At the TPSS level, Nb2ZrTiSi4 (Pm) (remark: doubtful: it includes the strain energy of another functional's geometry) shows an E_f of -0.8 eV atom⁻¹. At the optPBE-vdW level, AlGaSe2Te (R3m) (remark: doubtful: it includes the strain energy of another functional's geometry) shows an E_f of -0.5 eV atom⁻¹.